Computed values

| formula | case | functional | remark | ¹⁷O quadrupolar coupling constant C_Q [MHz] |
|---|---|---|---|---|
| non-crystalline InGaZnO₄ | O atom (bonded to 1 In and 2 Ga; 3.85 Å from the defect) at interstitial H (charge +1; as a hydroxyl; nearest metals In at 2.5 Å, In at 2.7 Å, Ga at 2.7 Å, Ga at 2.9 Å and In at 3.1 Å) | HSE06 on r2SCAN geometries | such values missed their lab check; a learned potential made the glass | 5.01 |